ωB97M-V/SMD//B3LYP-D4 run on third intermediate in the aqueous cleavage of the Ge-Sn bond of GeF3-SnH3 (a cluster model of GeSn) by F⁻, 3 further explicit waters, etchant at 1 mol/L, associative path; at this point: with the bond broken and a new group on the center finished: intrinsic atomic orbital (IAO) charge on the Ge center = 1.95 e, leaving Sn atom charge (IAO) = -0.13 e, bond order (Wiberg) of the new Ge–O linkage = 0.61
ωB97M-V/SMD//B3LYP-D4 run on second transition state in the aqueous oxidation of the Ge-Si bond of GeH(GeH3)(SiH3)-SiH3 (a cluster model of SiGe) by H2O2, 3 further explicit waters, etchant at 1 mol/L, multistep oxidation; at this point: Ge-O forms and O-O breaks finished: intrinsic atomic orbital (IAO) charge on the Ge center = -0.43 e, leaving Si atom charge (IAO) = 1.02 e, WBI of the forming Ge–O bond = 0.11
ωB97M-V/SMD//B3LYP-D4 run on intermediate of the Ge(SiH₃)(OH)₂-SiH₃ + F⁻ reaction (Ge–Si cleavage, aqueous, SiGe cluster model), 6 further explicit waters, etchant at 1 mol/L, direct path with no adduct; at this point: with the bond broken and a new group on the center finished: intrinsic atomic orbital (IAO) charge on the Ge center = 1.35 e, leaving Si atom charge (IAO) = -0.26 e, bond order (Wiberg) of the new Ge–F linkage = 0.59
ωB97M-V/SMD//B3LYP-D4 run on the second transition state in the aqueous cleavage of the Ge-Ge bond of Ge(GeH3)2(OH)-GeH3 (a cluster model of germanium) by water, 3 further explicit waters, in pure water, direct path with no adduct; at this point: H transfer finished: intrinsic atomic orbital (IAO) charge on the Ge center = 0.87 e, leaving Ge atom charge (IAO) = -0.19 e